low-density a-InGaZnO₄ (ρ = 4.75 g/cm³), Ga atom (bonded to 5 O; 3.51 Å from the defect) at an O vacancy (charge 0; the missing O was bonded to 1 In, 1 Ga and 2 Zn; nearest metals Zn at 2.1 Å, Ga at 2.2 Å, In at 2.3 Å, Zn at 2.4 Å and Zn at 3.0 Å) by LAK on r2SCAN geometries (remark: such values missed their lab check; a learned potential made the glass) → quadrupole coupling C_Q of ⁷¹Ga 16.8 MHz